HfTiS₄ (P3̄m1, #164), +1.2% biaxial strain in the (0001) plane by r2SCAN+rVV10 → computed smallest direct gap 0.641 eV
MgLa₂TiO₆ (C2/m, #12), +2.4% uniaxial strain along [001] by HISS → computed smallest direct gap 5.661 eV
HgAsAlSeTe₃ (P1, #1) by PBEsol+D3(BJ) → computed smallest direct gap 1.053 eV
Mg₂Zn₃S₄Te (R3m, #160) by HSE06 → computed smallest direct gap 1.154 eV
MgPbPAs (I2₁2₁2₁, #24) by HSEsol → computed smallest direct gap 0.696 eV
Mg₂AgAlSe₄ (I4̄2m, #121) by BEEF-vdW → computed smallest direct gap 1.899 eV
Ga2AlB2N5 (R3m) by r2SCAN0+SOC → computed smallest direct gap 5.798 eV
RuGa₂ (Fddd, #70) by HSE06 → computed smallest direct gap 1.495 eV
Lu₂Sn₂O₇ (Fd3̄m, #227) by r2SCAN → computed smallest direct gap 3.466 eV
HgCdZn₂Te₄ (P4̄m2, #115) by PBE0 → computed smallest direct gap 1.982 eV
Al2NP (Pmc21), -4.5% uniaxial strain along [010], other dimensions held by HSE06 → computed smallest direct gap 1.819 eV
AlB₃N₄ (P4̄3m, #215), -1.5% uniaxial strain along [110] by LDA → computed smallest direct gap 3.360 eV